Mg5Rh6Ga (Immm) was studied in r2SCAN, where its width of the hyperbolic frequency range equals 0.00 eV and its mean ε2 over 800–2500 nm (interband only, no Drude term) equals 18.
Ba₂Ag₄GaSn₃ (P4̄m2) was studied in r2SCAN, where its width of the hyperbolic frequency range equals 0.00 eV and its mean ε2 over 800–2500 nm (interband only, no Drude term) equals 28.
MgGa6Sn (Amm2) was studied in r2SCAN, where its width of the hyperbolic frequency range equals 0.00 eV and its mean ε2 over 800–2500 nm (interband only, no Drude term) equals 106.
La₃Ni₇Ge₄ (C2/m) was studied in r2SCAN, where its width of the hyperbolic frequency range equals 0.00 eV and its mean ε2 over 800–2500 nm (interband only, no Drude term) equals 36.
La2YO3 (P-3m1) was studied in r2SCAN, where its width of the hyperbolic frequency range equals 0.00 eV and its mean ε2 over 800–2500 nm (interband only, no Drude term) equals 31.
Sc₃MgO (Cm) was studied in r2SCAN, where its width of the hyperbolic frequency range equals 0.00 eV and its mean ε2 over 800–2500 nm (interband only, no Drude term) equals 32.
LaCuAu (P6̄m2) was studied in r2SCAN, where its width of the hyperbolic frequency range equals 0.00 eV and its mean ε2 over 800–2500 nm (interband only, no Drude term) equals 43.
Y₂RuRh (P4/mmm) was studied in r2SCAN, where its width of the hyperbolic frequency range equals 0.00 eV and its mean ε2 over 800–2500 nm (interband only, no Drude term) equals 26.
Mg₃Ag₂Ga (P4/mmm) was studied in r2SCAN, where its width of the hyperbolic frequency range equals 0.00 eV and its mean ε2 over 800–2500 nm (interband only, no Drude term) equals 33.
Zr₂Zn₂C (R3̄m) was studied in r2SCAN, where its width of the hyperbolic frequency range equals 0.00 eV and its mean ε2 over 800–2500 nm (interband only, no Drude term) equals 34.
Within r2SCAN, BaPt5Si2 (Immm) is found to have a width of the hyperbolic frequency range of 0.00 eV and a mean ε2 over 800–2500 nm (interband only, no Drude term) of 36.
Ni₂PdB (Cmcm) was studied in r2SCAN, where its width of the hyperbolic frequency range equals 0.00 eV and its mean ε2 over 800–2500 nm (interband only, no Drude term) equals 49.